CsNb$_2$O$_4$ (space group Pmm2), (100) surface, slab: large | learned potential, on a structure that it relaxed and DFT didn't | MLIP adsorption energy of CO at the MLIP-relaxed geometry, without DFT relaxation: -0.15 eV
ordered NiGe$_{0.5}$Si$_{1.5}$ (space group R3m), (0001) surface | learned potential, on a structure that it relaxed and DFT didn't | MLIP adsorption energy of CO at the MLIP-relaxed geometry, without DFT relaxation: -0.11 eV
NiGa (space group P6/mmm), (0001) surface | learned potential, on a structure that it relaxed and DFT didn't | MLIP adsorption energy of CO at the MLIP-relaxed geometry, without DFT relaxation: -1.49 eV
LiIrGa2 (space group Fm-3m), (111) surface | learned potential, on a structure that it relaxed and DFT didn't | MLIP adsorption energy of CO at the MLIP-relaxed geometry, without DFT relaxation: -0.95 eV
Sc$_2$Ru$_3$RhAl$_4$ (space group Amm2), (001) surface | learned potential, on a structure that it relaxed and DFT didn't | MLIP adsorption energy of CO at the MLIP-relaxed geometry, without DFT relaxation: -0.46 eV
Mg$_5$NbRh$_4$ (space group Cmmm), (010) surface | learned potential, on a structure that it relaxed and DFT didn't | MLIP adsorption energy of CO at the MLIP-relaxed geometry, without DFT relaxation: -0.22 eV
δ-molybdenum mononitride (space group P6$_3$mc), (10$\bar{1}$0) surface | learned potential, on a structure that it relaxed and DFT didn't | MLIP adsorption energy of CO at the MLIP-relaxed geometry, without DFT relaxation: -1.19 eV
RhPd4Ga2Al4 (space group P-3m1), (0001) surface, slab: large | learned potential, on a structure that it relaxed and DFT didn't | MLIP adsorption energy of CO at the MLIP-relaxed geometry, without DFT relaxation: -0.25 eV
TlCu$_3$S$_2$ (space group C2/m), (100) surface | learned potential, on a structure that it relaxed and DFT didn't | MLIP adsorption energy of CO at the MLIP-relaxed geometry, without DFT relaxation: -0.17 eV
TiRu$_2$Al$_2$ (space group I4/mmm), (001) surface | learned potential, on a structure that it relaxed and DFT didn't | MLIP adsorption energy of CO at the MLIP-relaxed geometry, without DFT relaxation: -0.49 eV
ScNbN$_2$ (space group P6$_3$/mmc), (10$\bar{1}$0) surface | learned potential, on a structure that it relaxed and DFT didn't | MLIP adsorption energy of CO at the MLIP-relaxed geometry, without DFT relaxation: -1.56 eV
Ti$_2$TcNi$_2$Ga (space group P$\bar{3}$m1), (11$\bar{2}$0) surface | learned potential, on a structure that it relaxed and DFT didn't | MLIP adsorption energy of CO at the MLIP-relaxed geometry, without DFT relaxation: -1.67 eV
NaHf3N4 (space group R-3m), (0001) surface, slab: large | learned potential, on a structure that it relaxed and DFT didn't | MLIP adsorption energy of CO at the MLIP-relaxed geometry, without DFT relaxation: -0.26 eV
Ru$_3$Sn (space group Cmcm), (010) surface | learned potential, on a structure that it relaxed and DFT didn't | MLIP adsorption energy of CO at the MLIP-relaxed geometry, without DFT relaxation: -0.73 eV